Relaxed structures from a DFT study of a Si vacancy near the interface of HfSiO4 on Si(001)

They can include metastable forms and reference structures, such as a clean host or a free molecule. Learned potentials proposed many of the starting structures, and made any amorphous part.

A periodic cell (H4Hf19O88Si122, charge -2), relaxed in r2SCAN:
233
Lattice="10.8885 0 0 0 10.8885 0 -1.2979 0.0441 32.6726" pbc="T T T"
O 9.232 1.436 0.141
O 1.187 3.946 0.066
O 3.569 6.819 0.064
Si 4.804 5.778 0.437
Si 5.605 10.251 0.439
Si 0.231 5.231 0.463
Si 8.09 2.505 0.641
Si 7.412 8.658 0.628
Si 10.334 0.353 0.695
Si 2.531 7.929 0.728
Si 2.261 2.893 0.755
Si 9.307 4.191 1.74
Si 6.459 1.245 1.766
Si 6.429 6.88 1.797
Si 3.826 4.16 1.91
Si 3.822 9.539 1.851
Si 9.17 9.578 1.889
Si 1.023 1.421 2.05
Si 1.083 6.736 2.065
Si 7.867 5.499 3.099
Si 2.448 0.005 3.237
Si 5.173 2.695 3.159
Si 10.538 8.182 3.233
Si 7.833 0.035 3.286
Si 10.559 2.855 3.298
Si 5.102 8.16 3.286
Si 2.486 5.439 3.394
Si 6.542 4.097 4.512
Si 3.788 1.394 4.586
Si 9.199 1.437 4.611
Si 9.17 6.827 4.579
Si 1.059 9.537 4.582
Si 6.477 9.542 4.63
Si 1.059 4.111 4.695
Si 3.8 6.84 4.708
Si 10.587 0.047 5.93
Si 5.125 0.034 5.976
Si 2.422 2.718 5.993
Si 7.856 2.781 5.972
Si 5.194 5.442 5.958
Si 10.556 5.499 5.977
Si 2.402 8.21 6.003
Si 7.841 8.18 5.979
Si 6.495 1.405 7.321
Si 3.794 4.106 7.313
Si 1.029 6.851 7.339
Si 9.223 9.568 7.298
Si 1.05 1.37 7.353
Si 9.219 4.126 7.356
Si 6.508 6.813 7.367
Si 3.765 9.573 7.364
Si 2.398 0.024 8.739
Si 7.857 0.03 8.668
Si -0.299 2.757 8.712
Si 5.139 2.756 8.684
Si 2.419 5.479 8.66
Si 7.873 5.474 8.742
Si -0.318 8.22 8.687
Si 5.132 8.193 8.716
Si 9.212 1.371 10.047
Si 3.785 1.412 10.051
Si 1.079 4.146 10.061
Si 6.486 4.099 10.074
Si 3.748 6.827 10.065
Si 9.231 6.873 10.073
Si 1.038 9.528 10.093
Si 6.508 9.567 10.07
Si 5.123 0.046 11.416
Si 7.831 2.707 11.412
Si 2.458 2.791 11.41
Si -0.268 5.539 11.422
Si 5.127 5.485 11.422
Si -0.336 10.891 11.423
Si 2.388 8.155 11.469
Si 7.884 8.228 11.453
Si 1.075 1.396 12.671
Si 9.214 4.134 12.655
Si 6.49 1.347 12.834
Si 3.81 4.137 12.836
Si 6.48 6.863 12.774
Si 3.74 9.58 12.769
Si 1.016 6.876 12.927
Si 9.234 9.551 12.879
Si -0.363 2.705 13.934
Si 7.86 5.442 14.047
Si 2.332 0.024 14.101
Si 5.136 8.271 14.14
Si 7.865 0.03 14.241
Si 5.203 2.775 14.2
Si 2.422 5.45 14.226
Si -0.234 8.355 14.359
Si 9.479 1.243 15.404
Si 3.777 1.357 15.412
Si 1.028 3.9 15.378
Si 9.157 6.826 15.431
Si 3.815 6.9 15.532
Si 6.651 4.066 15.557
Si 6.54 9.488 15.679
Si 0.961 10.032 15.965
Si -0.472 5.217 16.562
Si 1.953 2.103 16.685
Si 8.424 2.866 16.729
Si 5.615 5.876 16.674
O 1.24 0.621 16.836
Si 2.699 8.614 16.804
Si 4.93 10.788 16.835
Si 7.345 7.516 16.856
H -0.019 9.521 17.026
O 9.386 4.128 17.243
O 3.897 9.645 17.608
O 0.337 6.089 17.69
O 5.33 0.859 18.123
O 8.113 2.072 18.109
H 5.246 5.541 18.075
O 1.972 2.645 18.23
O 2.198 8.105 18.314
O 7.607 7.53 18.499
Hf 0.588 7.183 19.236
Si 4.756 1.017 19.616
O 3.134 0.659 19.691
O 9.904 8.566 19.745
O -0.339 0.489 19.773
Hf 3.201 9.413 19.792
Hf 8.795 1.767 19.911
Hf 1.431 2.061 20.015
O 9.779 5.898 20.017
O 5.068 2.471 20.236
O -0.181 3.261 20.186
O 1.27 9.297 20.249
O 7.511 0.399 20.312
O 4.279 5.081 20.275
Hf 8.24 7.309 20.331
O 4.12 7.761 20.291
O 1.873 6.278 20.371
Si -0.241 9.872 20.43
O 8.267 3.661 20.484
O 5.196 10.547 20.467
Si 9.665 4.409 20.734
Si 3.433 6.37 20.812
O 2.663 3.189 21.037
Si 4.202 3.635 20.998
O 7.577 8.994 21.267
Si 6.607 10.372 21.425
O 7.034 6.231 21.659
O 1.338 0.953 21.922
O -0.634 9.92 22.002
O 9.31 1.663 22.124
O 3.131 9.767 22.073
O 9.917 4.748 22.312
O 3.515 6.494 22.408
O 9.264 7.384 22.383
O 4.864 3.886 22.496
O 5.711 9.246 22.604
Si 2.63 0.291 22.725
O 6.88 0.569 22.654
O 3.785 1.368 22.933
Si 7.986 1.669 23.119
Si 9.62 6.048 23.238
Hf 7.302 8.008 23.176
Hf -0.229 0.381 23.286
Hf 6.524 5.059 23.292
Hf 4.069 8.195 23.265
O 7.281 3.1 23.38
O 5.695 6.957 23.866
O 2.018 8.002 24.023
O 8.21 5.891 24.071
O 1.816 10.904 24.12
Hf 4.568 2.685 24.183
O -0.001 6.172 24.216
O 8.857 0.982 24.358
O 7.793 9.119 24.68
Si 1.303 6.818 24.889
O -0.275 9.998 24.942
O 5.658 1.3 25.014
O 3.943 9.177 25.146
O 5.599 4.389 25.179
O 2.411 5.673 25.227
O 3.003 3.121 25.324
Hf 1.708 9.43 25.706
Hf 8.828 10.308 25.779
Si 2.511 4.388 26.203
O 0.935 7.677 26.215
Si 5.883 1.087 26.574
Si 4.501 9.249 26.668
O 7.415 0.666 26.926
O 1.053 4.262 26.935
O 9.806 1.177 26.955
O 5.63 8.152 27.059
O 5.031 10.714 27.062
Hf 5.689 4.411 27.195
O 1.178 10.621 27.217
O 5.599 2.481 27.311
O 3.567 4.605 27.45
O 8.964 9.177 27.411
O 3.142 9.09 27.52
O 7.609 4.704 27.731
Si 0.183 0.767 27.817
O 1.107 2.006 28.399
O 5.174 6.133 28.646
Si 5.781 7.642 28.615
Hf 8.384 1.085 28.674
Hf 0.581 4.089 28.779
O 9.551 3.202 28.889
Si 8.455 8.887 28.905
Si 8.627 4.593 28.982
O 7.366 7.673 28.992
O 3.514 0.838 29.057
O -0.943 5.606 29.056
O -0.611 0.292 29.186
O 7.817 10.258 29.475
Si 2.288 1.688 29.577
O 5.227 3.794 29.559
O 1.6 5.71 29.64
O 4.89 8.557 29.585
Hf 3.666 5.037 29.698
Hf 3.33 9.767 29.654
O 7.16 2.07 29.787
O -1.107 8.501 29.826
O 2.388 3.301 29.891
O 1.597 8.77 29.924
O 7.704 4.55 30.326
Si 6.532 3.394 30.434
Hf 0.161 7.012 30.403
O 1.554 0.668 30.613
Hf 0.175 10.097 30.747
O 3.953 5.39 31.587
O 3.832 10.255 31.553
O -0.968 6.098 31.722
H 6.54 8.299 31.931
O 6.101 3.192 31.968
O -1.062 10.794 32.047
O 0.382 8.424 32.058
H 1.667 2.237 32.333

A periodic cell (H4Hf19O88Si122, charge +2), relaxed in r2SCAN:
233
Lattice="10.8885 0 0 0 10.8885 0 -1.2979 0.0441 32.6726" pbc="T T T"
O 1.238 3.947 0.037
O 9.26 1.445 0.129
O 3.617 6.829 0.061
Si 4.845 5.782 0.436
Si 0.272 5.219 0.452
Si 5.657 10.255 0.454
Si 8.115 2.509 0.63
Si 7.464 8.658 0.6
Si 10.363 0.364 0.683
Si 2.311 2.888 0.717
Si 2.569 7.931 0.72
Si 9.356 4.183 1.721
Si 6.511 1.238 1.769
Si 6.488 6.878 1.77
Si 3.873 9.531 1.847
Si 3.873 4.147 1.886
Si 9.22 9.57 1.863
Si 1.077 1.421 2.022
Si 1.135 6.72 2.053
Si 5.225 2.69 3.137
Si 7.925 5.498 3.069
Si 2.506 0.009 3.211
Si 10.596 8.179 3.201
Si 7.897 0.023 3.266
Si 10.619 2.85 3.27
Si 5.166 8.15 3.261
Si 2.544 5.426 3.369
Si 6.602 4.087 4.471
Si 9.233 6.823 4.543
Si 1.126 9.532 4.541
Si 3.85 1.389 4.567
Si 9.271 1.423 4.576
Si 6.545 9.526 4.6
Si 1.121 4.102 4.665
Si 3.868 6.826 4.673
Si -0.223 0.036 5.889
Si 5.202 0.018 5.938
Si 7.925 2.77 5.919
Si 5.264 5.425 5.915
Si 10.622 5.495 5.932
Si 7.914 8.168 5.946
Si 2.489 2.717 5.966
Si 2.473 8.204 5.952
Si 9.316 9.553 7.25
Si 1.122 1.359 7.31
Si 6.583 1.387 7.269
Si 3.871 4.101 7.279
Si 9.285 4.114 7.293
Si 1.106 6.845 7.282
Si 6.581 6.787 7.313
Si 3.841 9.555 7.314
Si 7.967 0.017 8.611
Si 5.232 2.736 8.624
Si -0.237 2.755 8.646
Si 2.49 5.488 8.609
Si -0.228 8.206 8.641
Si 2.49 0.021 8.682
Si 7.949 5.45 8.687
Si 5.208 8.158 8.652
Si 3.874 1.411 9.987
Si 9.302 1.376 10.003
Si 1.136 4.144 9.972
Si 6.577 4.066 10.021
Si 3.825 6.818 10.025
Si 9.318 6.843 10.007
Si 1.142 9.521 10.029
Si 6.614 9.529 9.957
Si 2.533 2.823 11.306
Si 5.191 5.424 11.348
Si 5.257 10.895 11.28
Si -0.202 0.023 11.352
Si 7.926 2.698 11.391
Si -0.198 5.508 11.368
Si 2.496 8.185 11.433
Si 7.947 8.179 11.372
Si 1.261 1.387 12.608
Si 6.522 1.312 12.746
Si 9.329 4.098 12.655
Si 6.569 6.763 12.672
Si 9.331 9.54 12.711
Si 3.933 9.599 12.691
Si 3.868 4.097 12.791
Si 1.15 6.815 12.826
Si -0.111 2.738 13.903
Si 2.806 0.296 13.997
Si 7.864 5.343 14.01
Si 5.03 2.519 14.11
Si 5.24 8.181 14.062
Si -0.193 8.271 14.134
Si 7.922 10.859 14.116
Si 2.567 5.49 14.217
Si 9.351 1.45 15.202
Si 9.161 6.84 15.32
Si 1.308 9.783 15.316
Si 1.223 3.963 15.415
Si 6.841 9.197 15.417
Si 6.508 3.958 15.495
Si 3.906 6.954 15.584
Si -0.414 5.292 16.512
Si -0.145 0.228 16.568
Si 8.373 2.989 16.666
Si 5.628 5.799 16.689
Si 2.741 8.699 16.81
Si 7.385 7.407 16.912
Si 1.999 2.373 17.091
O 9.347 4.257 17.091
O 0.675 1.407 17.428
O 3.75 9.931 17.417
H 10.006 10.245 17.523
O 0.29 6.215 17.64
Si 3.579 0.668 17.78
O 8.348 2.107 18.012
H 5.274 5.449 18.089
O 5.113 1.061 18.218
O 2.052 8.33 18.265
O 2.2 3.094 18.526
O 7.643 7.491 18.521
O 2.775 0.5 19.285
Hf 0.546 7.236 19.258
Si 5.67 1.118 19.738
O 9.825 8.616 19.792
O -0.359 0.463 19.88
Hf 8.905 1.887 19.89
O 7.224 0.853 19.981
O 9.794 5.97 20.049
Hf 3.122 9.444 20.021
Hf 1.454 2.087 20.093
O 4.085 7.739 20.087
O -0.164 3.299 20.226
O 1.889 6.241 20.21
O 4.277 5.02 20.284
O 5.16 2.484 20.402
O 8.307 3.742 20.384
Hf 8.188 7.337 20.425
O 1.197 9.159 20.416
Si -0.283 9.853 20.549
O 5.148 10.602 20.559
Si 9.687 4.479 20.749
Si 3.437 6.353 20.692
Si 4.215 3.611 21.083
O 2.701 3.093 21.184
O 7.425 9.069 21.326
O 6.99 6.257 21.684
Si 6.286 10.184 21.742
O 1.358 0.899 21.946
O 9.233 1.612 22.033
O 3.109 9.732 22.12
O -0.697 9.893 22.103
O 9.864 4.773 22.337
O 3.449 6.535 22.282
O 9.207 7.401 22.418
O 6.828 0.575 22.549
O 4.806 3.907 22.598
Si 2.618 0.266 22.818
O 5.555 9.183 22.806
O 3.804 1.296 23.015
Si 7.96 1.644 23.076
O 7.315 3.102 23.299
Si 9.573 6.062 23.284
Hf 7.261 7.921 23.306
Hf -0.245 0.35 23.373
Hf 6.482 4.979 23.374
Hf 3.946 8.041 23.428
O 5.61 6.881 23.931
O 8.147 5.947 24.104
O 1.936 7.95 24.058
O 1.78 10.866 24.181
O 8.817 0.958 24.311
Hf 4.494 2.677 24.28
O -0.077 6.16 24.282
O 7.728 9.148 24.689
O 5.717 1.333 24.993
Si 1.238 6.78 24.962
O -0.322 9.985 24.982
O 5.601 4.347 25.187
O 2.376 5.645 25.221
O 3.856 9.116 25.216
O 2.928 3.091 25.386
Hf 1.683 9.392 25.818
Hf 8.787 10.314 25.844
Si 2.465 4.386 26.251
O 0.906 7.636 26.29
Si 5.872 1.094 26.568
Si 4.468 9.245 26.723
O 9.778 1.158 26.948
O 7.39 0.665 26.954
O 1.007 4.298 26.967
O 4.982 10.733 26.995
O 5.615 8.168 27.09
O 5.541 2.479 27.29
Hf 5.673 4.41 27.272
O 1.125 10.603 27.259
O 8.926 9.145 27.414
O 3.547 4.623 27.458
O 3.105 9.101 27.566
Si 0.151 0.785 27.839
O 7.592 4.696 27.753
O 1.105 2.014 28.381
Hf 8.357 1.097 28.717
O 5.148 6.146 28.662
Si 5.765 7.65 28.652
Hf 0.561 4.086 28.82
O 9.531 3.193 28.91
Si 8.438 8.876 28.929
O 3.536 0.842 29.031
Si 8.618 4.593 29.007
O 7.351 7.663 29.02
O -0.952 5.601 29.073
O -0.637 0.327 29.208
Si 2.304 1.686 29.548
O 5.229 3.812 29.53
O 7.805 10.254 29.481
O 4.877 8.582 29.603
Hf 3.64 5.047 29.72
O 1.593 5.705 29.664
Hf 3.32 9.796 29.713
O 7.118 2.072 29.802
O -1.106 8.509 29.824
O 2.389 3.295 29.887
O 1.599 8.755 29.944
O 7.692 4.552 30.345
Si 6.511 3.408 30.447
Hf 0.164 7.02 30.411
O 1.587 0.629 30.563
Hf 0.175 10.09 30.737
O 3.984 5.378 31.592
O 3.857 10.293 31.581
O -0.964 6.104 31.727
H 6.588 8.306 31.901
O 6.084 3.199 31.98
O -1.038 10.808 32.038
O 0.393 8.428 32.072
H 1.715 2.226 32.298

A periodic cell (H4Hf19O88Si122), relaxed in r2SCAN:
233
Lattice="10.8885 0 0 0 10.8885 0 -1.2979 0.0441 32.6726" pbc="T T T"
O 1.279 3.969 0.033
O 3.649 6.853 0.044
O 9.299 1.471 0.12
Si 4.874 5.8 0.424
Si 5.683 10.272 0.437
Si 0.3 5.231 0.461
Si 8.148 2.526 0.63
Si 7.499 8.684 0.598
Si 10.396 0.387 0.689
Si 2.35 2.91 0.719
Si 2.596 7.946 0.711
Si 9.388 4.199 1.728
Si 6.545 1.255 1.766
Si 6.524 6.899 1.762
Si 3.903 9.552 1.837
Si 3.912 4.172 1.887
Si 9.256 9.595 1.869
Si 1.116 1.443 2.022
Si 1.171 6.739 2.054
Si 5.269 2.718 3.139
Si 7.966 5.528 3.075
Si 2.551 0.038 3.214
Si 10.641 8.208 3.208
Si 7.935 0.051 3.273
Si 10.663 2.874 3.277
Si 5.206 8.178 3.257
Si 2.588 5.455 3.375
Si 6.65 4.115 4.48
Si 3.897 1.418 4.572
Si 9.317 1.449 4.587
Si 9.28 6.851 4.553
Si 1.176 9.56 4.55
Si 6.589 9.553 4.607
Si 1.168 4.129 4.676
Si 3.916 6.854 4.679
Si -0.17 0.068 5.903
Si 5.253 0.055 5.945
Si 7.977 2.803 5.932
Si -0.213 5.528 5.947
Si 5.316 5.46 5.926
Si 2.542 2.75 5.979
Si 2.528 8.238 5.965
Si 7.964 8.202 5.958
Si 1.181 1.39 7.329
Si 6.638 1.419 7.286
Si 3.929 4.135 7.297
Si 9.34 4.146 7.311
Si 6.64 6.818 7.331
Si 1.163 6.88 7.3
Si 3.905 9.588 7.327
Si 9.37 9.584 7.267
Si 8.026 0.057 8.63
Si 5.296 2.78 8.645
Si 2.558 5.532 8.629
Si 2.556 0.052 8.696
Si -0.18 2.787 8.666
Si 8.011 5.487 8.709
Si -0.171 8.241 8.662
Si 5.277 8.2 8.671
Si 3.951 1.439 10.006
Si 9.366 1.406 10.034
Si 1.199 4.185 9.986
Si 9.377 6.881 10.037
Si 1.208 9.558 10.045
Si 6.696 9.557 9.988
Si 6.642 4.108 10.051
Si 3.902 6.859 10.052
Si 5.339 0.042 11.302
Si 2.6 2.863 11.308
Si -0.133 0.048 11.375
Si 7.986 2.73 11.421
Si 5.28 5.488 11.386
Si -0.128 5.551 11.391
Si 8.033 8.219 11.418
Si 2.57 8.235 11.452
Si 1.325 1.434 12.612
Si 9.383 4.152 12.676
Si 6.605 6.864 12.744
Si 4.015 9.634 12.718
Si 6.63 1.315 12.787
Si 3.943 4.132 12.789
Si 9.408 9.602 12.773
Si 1.223 6.871 12.851
Si -0.066 2.762 13.905
Si 2.948 0.412 13.982
Si 7.932 5.42 14.032
Si 5.049 2.488 14.093
Si 2.643 5.531 14.219
Si -0.08 8.336 14.189
Si 5.352 8.324 14.15
Si 7.943 10.793 14.187
Si 9.409 1.44 15.19
Si 1.261 4.02 15.398
Si 9.247 6.9 15.388
Si 1.492 9.887 15.365
Si 6.549 3.983 15.466
Si 3.996 6.995 15.569
Si 6.548 9.594 15.746
Si -0.377 5.31 16.475
Si -0.02 0.303 16.585
Si 8.421 3.002 16.611
Si 5.741 5.862 16.652
Si 7.416 7.578 16.807
O 3.341 1.564 16.935
Si 2.858 8.684 16.875
Si 1.994 2.559 17.115
O 9.403 4.251 17.062
O 0.767 1.482 17.51
H 10.156 10.287 17.528
O 0.339 6.146 17.681
O 3.843 9.827 17.802
O 8.351 2.145 17.984
Si 3.89 0.586 18.088
H 5.386 5.522 18.059
O 2.091 8.232 18.29
O 7.588 7.542 18.484
O 2.184 3.208 18.58
Hf 0.504 7.205 19.254
O 2.773 0.536 19.375
Si 5.54 1.029 19.667
O 9.774 8.592 19.772
O -0.444 0.454 19.86
O 7.118 0.83 19.862
Hf 8.808 1.869 19.85
Hf 1.384 2.078 20.023
O 9.711 5.947 20.014
Hf 3.077 9.371 19.954
O -0.251 3.278 20.185
O 5.075 2.45 20.298
O 4.177 4.989 20.294
O 1.79 6.239 20.317
Hf 8.125 7.337 20.339
O 4.027 7.69 20.303
O 8.22 3.716 20.399
O 1.142 9.18 20.354
Si -0.342 9.844 20.511
O 5.097 10.537 20.592
Si 9.611 4.458 20.716
Si 3.337 6.285 20.8
Si 4.137 3.551 21.038
O 2.629 3.036 21.192
O 7.376 9.045 21.328
O 6.941 6.23 21.656
Si 6.237 10.156 21.751
O 1.292 0.883 21.933
O 9.202 1.594 22.028
O 3.044 9.696 22.117
O -0.741 9.867 22.075
O 9.823 4.754 22.303
O 3.36 6.382 22.401
O 9.162 7.38 22.403
O 6.799 0.574 22.5
O 4.786 3.831 22.542
Si 2.56 0.237 22.784
O 5.526 9.181 22.846
O 3.758 1.253 23.009
Si 7.924 1.633 23.059
Hf -0.291 0.336 23.327
O 7.28 3.087 23.288
Hf 6.435 4.972 23.293
Si 9.527 6.038 23.252
Hf 7.227 7.892 23.272
Hf 3.88 8.02 23.363
O 5.571 6.855 23.881
O 1.87 7.938 24.027
O 8.1 5.907 24.073
Hf 4.467 2.65 24.233
O 1.734 10.849 24.162
O 8.764 0.929 24.298
O -0.125 6.125 24.263
O 7.707 9.093 24.689
Si 1.187 6.761 24.933
O 5.713 1.331 24.962
O -0.358 9.966 24.961
O 5.561 4.33 25.159
O 2.334 5.639 25.215
O 3.807 9.042 25.188
O 2.909 3.083 25.357
Hf 1.636 9.376 25.776
Hf 8.754 10.284 25.812
Si 2.449 4.373 26.227
O 0.859 7.621 26.263
Si 5.849 1.075 26.535
Si 4.431 9.215 26.684
O 7.357 0.629 26.945
O 9.749 1.147 26.939
O 4.939 10.714 26.922
O 0.997 4.274 26.959
O 5.595 8.158 27.069
Hf 5.657 4.388 27.215
O 1.101 10.59 27.232
O 5.528 2.455 27.274
O 3.537 4.607 27.433
O 8.919 9.142 27.409
O 3.085 9.087 27.553
O 7.58 4.677 27.717
Si 0.129 0.769 27.819
O 1.087 1.994 28.367
O 5.143 6.126 28.633
Si 5.753 7.633 28.625
Hf 8.338 1.074 28.696
Hf 0.55 4.072 28.809
O 9.52 3.183 28.886
Si 8.428 8.863 28.918
O 3.525 0.826 29.004
Si 8.606 4.583 28.971
O 7.339 7.651 28.995
O -0.962 5.591 29.05
O -0.652 0.311 29.195
Si 2.294 1.67 29.525
O 5.216 3.789 29.529
O 7.79 10.238 29.478
O 4.866 8.556 29.587
Hf 3.642 5.032 29.703
O 1.585 5.691 29.653
Hf 3.317 9.782 29.699
O 7.117 2.064 29.79
O -1.119 8.496 29.82
O 2.382 3.279 29.863
O 1.595 8.747 29.928
O 7.682 4.552 30.31
Si 6.51 3.401 30.434
Hf 0.164 7.012 30.404
O 1.584 0.617 30.548
Hf 0.169 10.082 30.728
O 3.989 5.386 31.569
O 3.878 10.295 31.559
O -0.955 6.101 31.721
H 6.629 8.338 31.898
O 6.111 3.207 31.975
O -1.018 10.817 32.037
O 0.404 8.425 32.059
H 1.752 2.252 32.293

A periodic cell (H4Hf19O88Si122, charge -2), relaxed in r2SCAN:
233
Lattice="10.8885 0 0 0 10.8885 0 -1.2979 0.0441 32.6726" pbc="T T T"
O 1.27 3.94 0.039
O 9.293 1.438 0.128
O 3.646 6.829 0.064
Si 4.873 5.777 0.42
Si 5.67 10.245 0.413
Si 0.3 5.211 0.45
Si 8.15 2.502 0.639
Si 7.487 8.655 0.588
Si 10.39 0.353 0.69
Si 2.344 2.884 0.723
Si 2.59 7.925 0.709
Si 9.39 4.173 1.728
Si 6.536 1.225 1.756
Si 6.518 6.871 1.76
Si 3.897 9.527 1.831
Si 3.909 4.148 1.881
Si 9.242 9.562 1.862
Si 1.105 1.413 2.019
Si 1.164 6.714 2.048
Si 5.259 2.688 3.13
Si 7.957 5.495 3.068
Si 5.195 8.148 3.25
Si 10.625 8.172 3.2
Si 2.535 10.891 3.207
Si 7.922 0.018 3.264
Si 10.654 2.841 3.275
Si 2.578 5.424 3.366
Si 6.64 4.084 4.474
Si 9.267 6.815 4.545
Si 1.157 9.52 4.543
Si 3.877 1.389 4.553
Si 9.304 1.412 4.581
Si 6.575 9.52 4.596
Si 1.161 4.095 4.662
Si 3.904 6.821 4.671
Si -0.189 0.024 5.9
Si 5.227 0.024 5.917
Si 7.961 2.765 5.926
Si 5.303 5.426 5.922
Si -0.226 5.485 5.93
Si 7.946 8.165 5.946
Si 2.525 2.715 5.967
Si 2.509 8.195 5.956
Si 1.168 1.349 7.316
Si 6.6 1.382 7.262
Si 3.912 4.095 7.283
Si 9.336 4.104 7.299
Si 1.145 6.827 7.287
Si 6.623 6.791 7.327
Si 9.34 9.543 7.263
Si 3.885 9.562 7.301
Si 7.965 0.012 8.609
Si 5.267 2.735 8.636
Si 2.543 5.48 8.622
Si -0.192 8.187 8.638
Si 2.55 0.019 8.683
Si -0.199 2.726 8.659
Si 7.999 5.443 8.686
Si 5.253 8.191 8.653
Si 3.951 1.383 10.026
Si 9.29 1.357 10.001
Si 1.213 4.092 9.976
Si 6.625 4.066 10.017
Si 3.882 6.849 10.015
Si 9.36 6.828 10.021
Si 1.186 9.519 9.996
Si 6.646 9.539 10.015
Si 2.602 2.772 11.348
Si -0.138 5.454 11.331
Si 5.292 5.491 11.317
Si -0.227 10.849 11.292
Si 5.323 0.032 11.401
Si 7.923 2.675 11.418
Si 2.554 8.227 11.413
Si 7.995 8.173 11.393
Si 1.166 1.344 12.528
Si 9.336 4.096 12.629
Si 3.985 4.162 12.713
Si 1.195 6.815 12.726
Si 6.587 6.842 12.742
Si 9.345 9.541 12.757
Si 3.958 9.608 12.772
Si 6.624 1.316 12.922
Si -0.139 2.709 13.861
Si 2.519 0.143 14.004
Si 7.987 5.41 14.012
Si 2.629 5.527 14.07
Si -0.202 8.115 14.087
Si 5.215 2.788 14.213
Si 5.337 8.276 14.161
Si 8.027 10.767 14.271
Si 1.421 3.857 15.172
Si 3.18 2.081 15.267
Si 1.33 9.455 15.267
Si 9.603 1.321 15.36
Si 9.355 6.682 15.449
Si 6.758 4.036 15.51
Si 4.009 6.847 15.513
Si 6.607 9.508 15.725
Si -0.175 5.032 16.543
Si 8.49 2.842 16.713
Si 5.799 5.836 16.655
Si 0.239 10.89 16.666
Si 7.482 7.533 16.778
Si 2.832 8.453 16.808
O 9.588 3.998 17.131
O 1.549 0.58 17.545
Si 2.824 1.675 17.498
H -0.634 10.17 17.629
O 3.774 9.477 17.685
O 0.453 5.834 17.793
O 4.309 1.267 18.146
O 8.177 2.057 18.084
H 5.424 5.478 18.051
O 1.9 8.049 18.132
O 7.658 7.546 18.434
O 2.191 2.776 18.523
Hf 0.49 7.12 19.239
Hf 3.119 9.427 19.576
Si 4.418 1.124 19.756
O 9.846 8.576 19.776
O -0.395 0.514 19.889
Hf 8.729 1.777 19.957
O 9.646 5.904 19.988
O 2.867 0.654 20.093
Hf 1.332 2.159 20.22
O -0.319 3.3 20.196
O 3.956 7.778 20.172
O 1.223 9.258 20.218
O 7.413 0.439 20.272
O 4.145 5.114 20.308
Hf 8.162 7.363 20.309
O 5.096 10.613 20.324
O 4.885 2.501 20.441
O 1.744 6.298 20.436
O 8.134 3.667 20.493
Si -0.26 9.861 20.476
Si 9.519 4.44 20.74
Si 3.318 6.429 20.812
Si 4.046 3.726 21.133
O 7.492 9.05 21.213
O 2.499 3.322 21.274
Si 6.486 10.409 21.35
O 6.95 6.293 21.661
O 1.216 1.075 22.105
O -0.636 9.916 22.054
O 9.176 1.681 22.163
O 3.028 9.831 22.247
O 9.798 4.787 22.306
O 3.451 6.603 22.395
O 9.174 7.425 22.377
O 5.606 9.271 22.509
O 6.753 0.573 22.611
O 4.757 4.014 22.589
Si 2.538 0.363 22.846
O 3.712 1.43 23.026
Si 7.838 1.661 23.144
Hf 7.206 8.076 23.134
Si 9.535 6.093 23.239
Hf 6.422 5.159 23.323
Hf 3.954 8.292 23.277
Hf -0.332 0.393 23.355
O 7.059 3.057 23.436
O 5.633 7.018 23.871
O 8.14 5.915 24.081
O 1.936 8.024 24.075
O 1.715 0.078 24.245
Hf 4.65 2.687 24.215
O -0.071 6.197 24.203
O 8.716 0.969 24.383
O 7.691 9.139 24.68
Si 1.227 6.819 24.916
O -0.367 9.99 24.994
O 5.646 1.22 25.054
O 5.596 4.46 25.232
O 2.346 5.675 25.227
O 3.886 9.206 25.184
O 3.073 3.147 25.355
Hf 1.638 9.424 25.748
Hf 8.731 10.298 25.806
Si 2.515 4.398 26.205
O 0.86 7.659 26.255
Si 5.839 1.068 26.622
Si 4.463 9.239 26.696
O 1.055 4.237 26.939
O 7.372 0.661 26.994
O 9.768 1.167 26.973
O 5.599 8.141 27.075
O 5.002 10.691 27.129
Hf 5.68 4.421 27.219
O 5.552 2.486 27.309
O 1.129 10.576 27.294
O 8.91 9.173 27.435
O 3.551 4.649 27.468
O 3.11 9.065 27.555
O 7.607 4.698 27.743
Si 0.144 0.762 27.837
O 1.089 1.995 28.398
Si 5.766 7.641 28.633
Hf 8.362 1.081 28.714
O 5.178 6.127 28.673
Hf 0.575 4.079 28.777
O 9.544 3.2 28.909
Si 8.431 8.885 28.936
O 3.517 0.845 29.044
Si 8.624 4.594 28.991
O 7.347 7.67 29.023
O -0.945 5.606 29.054
O -0.638 0.308 29.22
O 7.806 10.253 29.528
Si 2.283 1.682 29.561
O 5.216 3.785 29.579
O 1.597 5.7 29.645
O 4.875 8.554 29.604
Hf 3.322 9.773 29.646
Hf 3.659 5.033 29.689
O 7.144 2.074 29.821
O -1.111 8.497 29.83
O 2.377 3.292 29.885
O 1.601 8.746 29.927
O 7.7 4.561 30.335
Hf 0.166 7.004 30.384
Si 6.527 3.409 30.452
O 1.571 0.637 30.591
Hf 0.184 10.076 30.729
O 3.867 10.274 31.544
O 3.994 5.383 31.574
O -0.946 6.085 31.718
H 6.624 8.298 31.894
O 6.126 3.209 31.998
O 0.411 8.405 32.059
O -1.017 10.778 32.051
H 1.752 2.225 32.305
